Calculated properties

According to r²SCAN+rVV10, tetradymite-type Bi₂TeSe₂ has an exfoliation energy of 19.0 meV/Å².
At the r²SCAN+D4 level, ZrGeTe4 in Cmc21 shows an exfoliation energy of 18.2 meV/Å² and an exfoliation energy without the dispersion term of 6.56 meV/Å².
According to r²SCAN+D4, Nb₅Se₂ in I4/mmm has an exfoliation energy of 25.3 meV/Å² and an exfoliation energy without the dispersion term of 8.78 meV/Å².
At the r²SCAN+rVV10 level, Pb2Bi2Se5 in P-3m1 (orbitals: Bi Pb Se) shows an exfoliation energy of 18.7 meV/Å², a share of Bi s at the top of a free layer's filled states of 3 %, a share of Bi p at the top of a free layer's filled states of 8 %, a share of Pb s at the top of a free layer's filled states of 17 %, a share of Pb p at the top of a free layer's filled states of 4 % and a share of Se s at the top of a free layer's filled states of 3 %.
According to vdW-DF-cx, InSbTe₃ in R3m has an exfoliation energy of 24.6 meV/Å².
According to optB86b-vdW, α-Bi₂Te₃ has an exfoliation energy of 23.8 meV/Å², a depth of a free layer's highest filled level below the vacuum's of 5.538 eV, a net moment of a free layer of 0 μB per nm², a computed excess of a free layer's least direct gap over its band gap of 0.23 eV and a computed excess of a free layer's band gap over the crystal's of 0.73 eV.
At the r²SCAN+rVV10 level, Bi₂Sn₃Te₆ in R-3m shows an exfoliation energy of 18.9 meV/Å² and an exfoliation energy without the dispersion term of 4 meV/Å².
At the r²SCAN+rVV10 level, CaAl2S4 in P-3m1 shows an exfoliation energy of 15.1 meV/Å² and an exfoliation energy without the dispersion term of 3.19 meV/Å².
At the r²SCAN+D4 level, RhI3 in C2/m shows an exfoliation energy of 12.8 meV/Å² and an exfoliation energy without the dispersion term of 3.21 meV/Å².
According to vdW-DF3-opt2, Sr₄Te₃ in R-3m has an exfoliation energy of 61.3 meV/Å².
At the r²SCAN+rVV10 level, Bi₂SnS₄ in R-3m shows an exfoliation energy of 17.6 meV/Å² and an exfoliation energy without the dispersion term of 3.05 meV/Å².
According to r²SCAN+rVV10, InSbSe in Pm has an exfoliation energy of 15.9 meV/Å², a depth of a free layer's highest filled level below the vacuum's of 5.703 eV, a net moment of a free layer of 0 μB per nm², a computed excess of a free layer's least direct gap over its band gap of 0.22 eV and a computed excess of a free layer's band gap over the crystal's of 0.70 eV.